crystal & symmetry & case & functional & remark & result \\
\hline
the reaction Al(C2H5)3* → Al(C2H5)2* + C2H5* on Al/Ni-terminated NiAl(110) precovered with 2.4 dmap per nm² & - & 1.64 nm² cell, dmap: 1-dimethylamino-2-propoxide & harmonic transition-state theory on optB88-vdW//rev-vdW-DF2 & the same calculation in rev-vdW-DF2 missed its lab check on clean surfaces' barriers; the layer has a lower arrangement that the search missed; the saddle has no imaginary mode on a rigid slab; any barrier to entering the layer is left out; may be too fast, as any rise to the separated fragments isn't counted & log10 of the reactive sticking probability at 300 °C, assuming no blocking by the layer -8.8 \\
the gas-phase ligand exchange TaH2(CH3)Cl2 + SiH4 → TaH3Cl2 + SiH3CH3 & - & - & ωB97X-D3(BJ) & - & r_Ta–H (new bond in product 1) 1.73 Å; Mayer bond order between the newly bonded Ta and H atoms in the first product 0.95; Hirshfeld stockholder charge on the first product's tantalum atom 0.52 e; newly formed Si–C bond distance in product 2 1.87 Å; MBO(Si–C) for the new bond in the second product 1.10; q$_{Hirshfeld}$(Si) in product 2 0.31 e \\
Sb_1 on monolayer MoSe$_2$ & - & - & transition-state theory on rev-vdW-DF2 with r²SCAN+rVV10's prefactor & the same calculation in r2SCAN+rVV10 missed its lab check on barriers; a closer site of lower spin may have been missed; only a scale, as the barrier is under 3 kT & adatom hop rate per path along the easy diffusion direction at 25 °C 1.5e+11 s⁻¹; adatom hop rate per path along the easy diffusion direction at 100 °C 1.9e+11 s⁻¹; adatom hop rate per path along the easy diffusion direction at 250 °C 2.6e+11 s⁻¹; adatom hop rate per path along the easy diffusion direction at 400 °C 3.1e+11 s⁻¹ \\
AlN (P63mc) with O on 6.25% of the N sites (3.0×10²¹ cm⁻³) & - & periodic array of neutral dopants, at the undoped r2SCAN lattice, no spin-orbit coupling & TASK on r²SCAN geometries & not checked against measurements; its carriers are neither clearly free nor bound; the conduction band edge is ill-defined & energy of the lowest split conduction-band-edge level in the doped crystal relative to the undoped edge -0.805 eV; spectral weight carried by the lowest level arising from the conduction-band-edge splitting 70 %; doping-induced shift of the second-lowest level of the split conduction band edge 0.483 eV; fraction of conduction-band-edge spectral weight in the second lowest of the split levels 27 % \\
reaction acac* → CH3CCHC(CH3)O* + O* on Al/Cu-terminated η2-CuAl(001) (axes b < c < a) & - & acac: acetylacetonate & optB88-vdW//rev-vdW-DF2 & the same calculation in rev-vdW-DF2 missed its lab check & intrinsic activation energy of the surface step, from the adsorbed reactant 0.15 eV \\
wurtzite ZnS with Cd on 50% of the cation sites & - & stress-free, one quasi-random Zn24Cd24S48 cell, uniform polarization reversal through the layered hexagonal structure & HSE06 on r²SCAN+rVV10 geometries & not checked against measurements & polarisation switching barrier 265.9 meV per formula unit \\
non-crystalline Ga$_2$O$_3$ & - & Ga atom (with a share of the trapped electrons; neighbours O at 1.87, 1.89 and 1.96 Å; nearest metal Ga at 2.49 Å; 1.41 Å from the defect) at an O vacancy (charge 0; the missing O was bonded to 2 Ga; nearest metals Ga at 1.4 Å, Ga at 1.6 Å, Ga at 2.7 Å, Ga at 3.6 Å and Ga at 3.6 Å) & LAK on r²SCAN geometries & such values missed their lab check; a learned potential made the glass & quadrupole interaction constant C_Q of the ⁷¹Ga nucleus 25.1 MHz; electric field gradient asymmetry parameter 0.63 \\
polar Pca2₁ Hf$_{0.75}$Zr$_{0.25}$O$_2$ containing Ca on 3.12% of cation sites together with compensating O-site vacancies on 1.56% of O sites & - & zero pressure, one Hf$_{23}$Zr$_8$CaO$_{63}$ SQS & LDA & not checked against measurements & B$_H$ 229 GPa; Hill-averaged shear modulus 110 GPa \\
Ge(111) surface with each topmost Ge atom bonded to one H atom & - & etch step (*Ge)GeH2Cl → *GeCl + GeH2(g) (GeH2 leaving), 1.25 nm² supercell & r²SCAN+rVV10 & this method missed its lab check on desorption & net energy change of the reaction ending in isolated products 2.29 eV \\
gaseous PH2(NCO) & - & name: (isocyanato)phosphine & binary-encounter-Bethe (BEB) theory on G0W0 levels//ωB97X-D3(BJ) & not checked against measurements & total electron ionization cross section at 100 eV 8.58 Å²; total electron ionization cross section at 200 eV 6.94 Å²; total electron ionization cross section at 500 eV 4.14 Å²; total electron ionization cross section at 1000 eV 2.52 Å² \\
monoclinic tungstia (WO$_3$) & P2$_1$/c & bismuth substituting for tungsten & DD-RSH-CAM & - & distance between Bi and its nearest neighbor O in the -3 charge state 2.13 Å; off-center displacement of Bi (charge state -3) 0.11 Å \\
Se vacancy decorated with H near the amorphous HfO$_2$/monolayer WSe$_2$ interface & - & 1.6 Å from interface 1, on the WSe$_2$ monolayer side & TASK & one site in one model; one charge is only metastable; includes a wider rearrangement of the stack; its depth differs with its charge; the same calculation in HSE06 missed its lab check & trap energy above the valence band of 1L WSe$_2$, -2/-3 transition 1.79 eV \\